Computed values

transition-state theory on r2SCAN+rVV10 (no better than guessing on published processes) predicts that the initial uptake of MoO2Cl2 after the inhibitor (dimethylamino)trimethylsilane (100 Pa; a layer with a one-molecule gap in each cell wherever it stays) on bare Mo(110) versus amorphous InGaZnO4 with 6.9 OH per nm² (precursor at 10 Pa) (remark: this method missed its lab check on sticking probabilities; first steps on ideal surfaces, not a film's selectivity; one patch of a glass that a learned potential made; the slab has a lower form; this approach missed its lab check on selectivity; uptake on InGaZnO4 is rough; uptake on Mo(110) may be too high) has a log10 of the uptake rate on Mo(110) over that on InGaZnO4 (250 °C) of 0.2.